1. reaction of WH₂F₄ with H₂ to form WH₃F₃ and HF in the gas phase: ωB97X-D3(BJ) W-H distance (new bond in the first product) 1.72 Å, W-H Mayer bond order (new bond in the first product) 0.82, Hirshfeld charge on the W in the first product 0.69 e, H-F distance (new bond in the second product) 0.93 Å, H-F Mayer bond order (new bond in the second product) 0.97